Computed values

PBE0-D3(BJ)//ωB97X-D3(BJ) run on the gas-phase ligand exchange MoO2Br2 + TiCl4 → MoO2BrCl + TiBrCl3 (remark: not checked against measurements) finished: reaction enthalpy at 298 K = 4.4 kJ/mol
DLPNO-CCSD(T)/CBS//B3LYP-D4 plus ωB97M-V/SMD solvation run on HF/H₃O⁺ etching of the Si-H bond of the SiH₂(GeH₃)-H cluster (model for SiGe) in water, 3 further explicit waters, etchant at 1 mol/L, its parts already together, direct path with no adduct (remark: this method missed its lab check) finished: Gibbs energy of the reactant complex relative to the separated reactants (25 °C) = 33.4 kJ/mol, Gibbs energy of the transition state relative to the separated reactants (Si-F forms, Si-H breaks and 3 H transfers, 25 °C) = 108.0 kJ/mol, Gibbs energy of the product complex relative to the separated reactants (25 °C) = -47.9 kJ/mol
optB88-vdW//rev-vdW-DF2 run on Al(CH₃)₃* → Al(CH₃)₂* + CH₃* step on a mixed Al/Ir-terminated IrAl(110) slab carrying 9.8 co-adsorbed F per nm², 1.02 nm² cell (remark: the same calculation in rev-vdW-DF2 missed its lab check on clean surfaces' barriers; the layer has a lower arrangement that the search missed; the surface itself rearranges; the layer rearranges into a higher form than its reference, and a lower one may exist; the search may have missed a lower arrangement of the layer; may include a further rebuilding of the surface; an earlier saddle may be higher) finished: energy of the transition state relative to the gas-phase reactant = -2.27 eV
rev-vdW-DF2//r2SCAN+rVV10 run on hydroxylated hexagonal La2O3(0001), with 10.0 OH per nm², reaction O-H* + O-AlCl2* → (O)2AlCl* + HCl (later ligand exchange; following O-H* + AlCl3 → O-AlCl2* + HCl; the grafted Al is bonded to one O and one OH of the surface), 1.20 nm² cell (remark: not checked against measurements; the initial surface has a lower form) finished: reaction energy (to the separated products) = 1.43 eV
HSE06 run on diamond cubic silicon, pair made of an arsenic substitutional and a selenium substitutional, charge 0, spin 1/2, about C3v symmetry, nucleus: Se with 3 Si at 2.41 Å, part of the defect, 2.41 Å from the atom with the most spin (remark: probably depends on the cell's size) finished: net spin on the atom (in its Voronoi cell) = 0.022 electrons, net s spin on the atom (in its PAW sphere) = 0.029 electrons, net p spin on the atom (in its PAW sphere) = -0.014 electrons, net d spin on the atom (in its PAW sphere) = 0.003 electrons
LAK with a full core hole on r2SCAN geometries run on amorphous In-Ga oxide (In:Ga = 1:5), O atom (neighbours Ga at 1.88 Å (which has 4 O), Ga at 1.90 Å (4 O), Ga at 1.93 Å (4 O); 3.81 Å from the defect) at an O vacancy (charge +2; the missing O was bonded to 3 Ga; nearest metals Ga at 1.7 Å, Ga at 2.1 Å, Ga at 2.2 Å, Ga at 2.5 Å and Ga at 3.3 Å), 1 eV broadening, energy scale calibrated to ZnO's measured peak (remark: such values missed their lab check; a learned potential made the glass) finished: onset of the O K-edge absorption (where the cross-section reaches 0.25 Mb) = 532.83 eV, centroid of the O K-edge absorption (over 528 to 548 eV) = 538.52 eV, peak energy of the O K-edge absorption (1st of 2 peaks) = 534.4 eV, peak energy of the O K-edge absorption (2nd of 2 peaks) = 536.9 eV
LDA on PBEsol geometries run on tetragonal copper dialuminide (I4/mcm), randomly distributed substitutional Ga on Al sites, 6.2 per 100 lattice sites, or 9% of the Al sites finished: density of states at the Fermi level = 0.33 states/(eV atom)
r2SCAN on HSE06 geometries run on α-quartz silicon dioxide (P3₂21), pair made of a nitrogen dopant on an oxygen site and a lithium interstitial defect, charge -1, spin 1/2, about C1 symmetry, nucleus: N with 2 Si at 1.62 to 1.63 Å and 1 Li at 1.89 Å, part of the defect, 4.43 Å from the atom with the most spin (remark: this charge is never the stable one) finished: quadrupole coupling eQVzz/h of ¹⁴N = 1.18 MHz, net spin on the atom (in its Voronoi cell) = 0.002 electrons
r2SCAN run on amorphous InGaZnO_x (In/Ga/Zn molar ratio 1/4/1), Ga atom (neighbours O at 1.92, 1.96, 1.98 and 2.01 Å; nearest metal Ga at 2.91 Å; 2.07 Å from the defect) with the most spin in its sphere at an O vacancy holding one H (charge 0; as H on metal; the missing O was bonded to 2 Ga; nearest metals Ga at 1.7 Å, Ga at 2.1 Å, Ga at 2.7 Å, Zn at 2.8 Å and Zn at 3.1 Å) (remark: a learned potential made the glass; it may ionize in a larger cell; this form is never the stable one in HSE06) finished: net s spin on the atom (in its PAW sphere) = 0.077 electrons, net p spin on the atom (in its PAW sphere) = 0.074 electrons, net d spin on the atom (in its PAW sphere) = 0.013 electrons
PBEsol ΔSCF on r2SCAN geometries run on zinc-blende boron nitride, pair made of a carbon dopant on a nitrogen site and a carbon dopant on a nitrogen site, charge 0, atom: B with 2 N at 1.51 Å and 2 C at 1.63 Å, 1.6 Å from the defect (remark: such values missed their lab check, which had only other elements; less sure, as charge may have moved towards the hole) finished: core-level B 1s binding-energy shift (relative to the perfect crystal) = -1.27 eV
RPBE//r2SCAN+rVV10 run on monoclinic HfO₂(001) bearing 7.6 bridging OH per nm² (hydroxylated), reaction O-H* + O-ZnEt* → (O)2Zn* + C2H6 (later ligand exchange; following O-H* + ZnEt2 → O-ZnEt* + C2H6; the grafted Zn is bonded to two O and one OH of the surface), 1.06 nm² cell (remark: not checked against measurements) finished: reaction energy (to the separated products) = 0.76 eV, reaction energy (to the separated products, at the best site found) = -0.11 eV
r2SCAN run on cubic cadmium(II) sulfide (F4̄3m), in tension along [111], other stresses relaxed finished: volume change (at 15% tensile strain) = 7.2 %, volume change (at 16.7% tensile strain) = 8.7 %, volume change (at 17.5% tensile strain) = 9.7 %, volume change (at 18.1% tensile strain) = 10.5 %, volume change (at 18.8% tensile strain) = 11.4 %, volume change (at 20% tensile strain) = 13.9 %
HSE06 on r2SCAN geometries run on amorphous In2O3, O atom (bonded to 4 In; 2.80 Å from the defect) at an O vacancy (charge +2; the missing O was bonded to 3 In; nearest metals In at 2.0 Å, In at 2.1 Å, In at 2.2 Å, In at 3.4 Å and In at 3.6 Å) (remark: such values missed their lab check; a learned potential made the glass) finished: quadrupole coupling C_Q of ¹⁷O = 1.04 MHz
HSE06 run on monoclinic ZrO2 (P21/c), As on O's site, on the O site with 4 Zr neighbours at a mean 2.21 Å, net spin 0 μB at charge +3 and 1 μB at charge +2, in a metastable form at charge +2 (remark: it has rearranged away from the named sites; one charge is never the lowest (negative U); such energies were too low in their lab check) finished: vertical photoionization energy (electron release from charge +2) = 1.76 eV
PBEsol on r2SCAN+rVV10 geometries run on substrate-free (100) film of beta-Ga₂O₃ (C2/m) made up of 6 cationic layers, indexed on a 12.2 × 3.0 × 5.8 Å cell, 2×1 cell, bare, doped with 2 N for O and 1 O vacancy per 35 Å² cell, dopants in the middle layers (remark: not checked against measurements) finished: solution energy (taking up NH3 and giving off H2O) = 1.945 eV per N, magnitude of the change on doping in the vacuum-level step = 1.19 eV
ωB97M-V without VV10//ωB97X-D3(BJ) run on gaseous SbCl2(NEtMe), name: dichloro(ethylmethylamido)antimony (remark: not checked against measurements) finished: mean static electronic polarizability = 17.1 Å³